DFT results

crystal, symmetry, case, method, remark, result
CuNiSn4, R-3m, -, DFT (PBEsol), -, mean density of states in a window of roughly ±0.2 eV centred on EF 0.362 states/eV per atom
P2Ru2Y, I4/mmm, +2.25% shear strain between [100] and [001], DFT (PBEsol), -, mean density of states in a window of roughly ±0.2 eV centred on EF 0.382 states/eV per atom; E_strained − E_unstrained 2.228 meV per atom; τ 2.086 GPa
anti-CdI2-type dititanium monoxide, -, -2% uniaxial strain along [1-100], DFT (PBEsol), -, mean density of states in a window of roughly ±0.2 eV centred on EF 0.364 states/eV per atom; ⟨vF⟩ 3.741 10⁵ m/s; E_strained − E_unstrained 4.213 meV per atom; uniaxial normal stress (compression negative) -5.670 GPa
AlMn5, P4/mmm, -, LAK, "doubtful: the run may have ended in a false, metastable or unconverged electronic or spin state", mean density of states in a window of roughly ±0.2 eV centred on EF 0.604 states/eV per atom; spin polarisation near the Fermi level -42.27 %; max. atomic spin moment ms 3.610 μB
TeTi3, Pm-3m, -, OFR2, -, mean density of states in a window of roughly ±0.2 eV centred on EF 1.287 states/eV per atom; ⟨vF⟩ 2.474 10⁵ m/s; total energy with respect to the Pm-3n structure 46.79 meV per atom
AsNb4P3, Pmm2, -4.5% biaxial strain in the (001) plane, LAK, -, mean density of states in a window of roughly ±0.2 eV centred on EF 0.151 states/eV per atom
Mg2InN, R-3m, -, r2SCAN meta-GGA, -, "mean density of states in a window of roughly ±0.2 eV centred on EF 0.246 states/eV per atom; ⟨vF⟩ 5.768 10⁵ m/s; direction-averaged ωp 5.103 eV; in-plane Drude plasma frequency 6.099 eV; bulk resistivity × MFP, directional mean 19.44 10⁻¹⁶ Ω m²; in-plane ρ0 × λ (⊥ c) 14.22 10⁻¹⁶ Ω m²"
MgRhZr2, P4mm, -, optB88-vdW, -, mean density of states in a window of roughly ±0.2 eV centred on EF 0.517 states/eV per atom; ⟨vF⟩ 3.943 10⁵ m/s
AgNb2, Fmmm, -, MN15-L, -, mean density of states in a window of roughly ±0.2 eV centred on EF 0.628 states/eV per atom; ⟨vF⟩ 5.044 10⁵ m/s
TiRu2P2, I4/mmm, on the lattice of ScRu2P2, TM, -, mean density of states in a window of roughly ±0.2 eV centred on EF 0.551 states/eV per atom
AlO6RuSr2, Fm-3m, +0.5% biaxial strain in the (001) plane, DFT (PBEsol), not the ground state, mean density of states in a window of roughly ±0.2 eV centred on EF 0.325 states/eV per atom; spin polarisation near the Fermi level 10.56 %; max. atomic spin moment ms 1.316 μB; E_strained − E_unstrained 0.558 meV per atom; mean biaxial stress (tension positive) 1.624 GPa
Al3As2GaN2, P3m1, on the lattice of GaAl3N2P2, optB88-vdW, -, mean density of states in a window of roughly ±0.2 eV centred on EF 0.078 states/eV per atom
Au3GeMg3, R-3m, -, DFT (PBEsol), -, mean density of states in a window of roughly ±0.2 eV centred on EF 0.336 states/eV per atom
GaPdPtTi, F-43m, -, HSE12s, -, mean density of states in a window of roughly ±0.2 eV centred on EF 0.577 states/eV per atom; ⟨vF⟩ 4.279 10⁵ m/s
Si2Ge3C, Imm2, +0.5% biaxial strain in the (001) plane, DFT-LDA, -, mean density of states in a window of roughly ±0.2 eV centred on EF 0.042 states/eV per atom
Co2RuW, P4/mmm, -, r2SCAN meta-GGA, -, mean density of states in a window of roughly ±0.2 eV centred on EF 0.637 states/eV per atom; ⟨vF⟩ 3.567 10⁵ m/s; shear modulus (VRH average) 176.8 GPa; modulus of elasticity (Hill average) 446.1 GPa; elastic stiffness coefficient c11 479.1 GPa; elastic stiffness coefficient c12 273.4 GPa
Nb2InC (niobium indium carbide), R3m, -, rSCAN, -, mean density of states in a window of roughly ±0.2 eV centred on EF 0.417 states/eV per atom; ⟨vF⟩ 4.598 10⁵ m/s
Hf3Si, Pm-3m, -, DFT (PBEsol), doubtful, mean density of states in a window of roughly ±0.2 eV centred on EF 0.837 states/eV per atom
NbCo4Al, F-43m, -, DFT-LDA, -, mean density of states in a window of roughly ±0.2 eV centred on EF 1.166 states/eV per atom
CuGeSbTe, R3m, -, WC, -, mean density of states in a window of roughly ±0.2 eV centred on EF 0.218 states/eV per atom; ⟨vF⟩ 5.052 10⁵ m/s
BaInIrZn, R3m, -, r2SCAN meta-GGA, -, "mean density of states in a window of roughly ±0.2 eV centred on EF 0.651 states/eV per atom; ⟨vF⟩ 3.624 10⁵ m/s; direction-averaged ωp 3.633 eV; in-plane Drude plasma frequency 4.117 eV; Drude plasma energy ħω_p along the c axis 2.386 eV; bulk resistivity × MFP, directional mean 19.07 10⁻¹⁶ Ω m²"
AlC2Ti, P4/mmm, on the lattice of HfAlC2, r2SCAN-L, -, mean density of states in a window of roughly ±0.2 eV centred on EF 0.588 states/eV per atom; ⟨vF⟩ 4.056 10⁵ m/s
monteponite (cadmium monoxide), -, on the lattice of CaO, vdW-DF-cx, -, mean density of states in a window of roughly ±0.2 eV centred on EF 0.269 states/eV per atom; ⟨vF⟩ 2.294 10⁵ m/s
CoMnS2, P-4m2, -, HSE06 hybrid DFT, -, mean density of states in a window of roughly ±0.2 eV centred on EF 0.252 states/eV per atom; ⟨vF⟩ 3.544 10⁵ m/s
RuSn2, I4/mcm, -1.6% biaxial strain in the (100) plane, r2SCAN-L, -, mean density of states in a window of roughly ±0.2 eV centred on EF 0.649 states/eV per atom
IrMo, P4/mmm, -, LDA (VWN), -, mean density of states in a window of roughly ±0.2 eV centred on EF 0.526 states/eV per atom; ⟨vF⟩ 7.330 10⁵ m/s
Ge3C5, P1, -, DFT-LDA, -, mean density of states in a window of roughly ±0.2 eV centred on EF 0.058 states/eV per atom
Al3Ca2Mg, R-3m, -, r2SCAN+D3(BJ)-ATM, -, mean density of states in a window of roughly ±0.2 eV centred on EF 0.504 states/eV per atom
LiNi4Sb, F-43m, -, DFT-LDA, -, mean density of states in a window of roughly ±0.2 eV centred on EF 0.836 states/eV per atom
La2AgSi, Pmmm, -, MS-B86bl, -, mean density of states in a window of roughly ±0.2 eV centred on EF 0.719 states/eV per atom; ⟨vF⟩ 3.555 10⁵ m/s
AsHfPTi, P6_3mc, -, r2SCAN meta-GGA, -, mean density of states in a window of roughly ±0.2 eV centred on EF 0.298 states/eV per atom
CaSn2, Cmcm, -, AM05, doubtful, mean density of states in a window of roughly ±0.2 eV centred on EF 0.606 states/eV per atom